Computed values

| Crystal | Symmetry | Method | Result |
|---|---|---|---|
| BiIrZr | F-43m | r²SCAN+D4 | mean atomic volume 22.1 Å3/atom |
| AuBa2HgSb2 | P-6m2 | r²SCAN+rVV10 | computed energy gap 0.00 eV |
| FLuSe | Cmcm | r²SCAN+D4 | magnetic moment per atom 0.00 μB per atom |
| LiNSr | P42/mmc | DFT-r2SCAN | highest Γ-point phonon frequency without LO–TO splitting 608 cm^-1; position of the strongest IR band 259 cm^-1; strength of the most intense infrared absorption line normalised to the summed strength of all lines 22 %; integrated intensity of the strongest infrared band 472 km/mol per formula unit; total integrated infrared absorption intensity per unit volume 39.01 km/mol per Å³ |
| Zn7Nb2N8 | F-43m | DFT-r2SCAN | computed min. direct gap 2.43 eV |
| WMoO6 | Pc | r²SCAN+rVV10 | lowest optic-mode frequency ω_opt,min 57 cm^-1; highest zone-centre vibrational frequency including the LO shift 1054 cm^-1 |
| Br3RhTe6 | R-3c | r²SCAN+D4 | closest approach in energy of the top valence band to the next lower band around the VBM 0.00 eV; hole effective mass in the lightest direction 0.89 m₀; highest hole effective mass in any crystal direction 1.12 m₀; energy separation to the next band at the valence band maximum 0.00 eV; magnitude of the exchange splitting of the conduction band edge 0.00 eV; heavier-carrier mean m* 0.95 m₀ |
| BaGa3In | I4mm | DFT-r2SCAN | r2SCAN resistivity of a square wire of width 8 nm at 300 K 41.0 uOhm cm |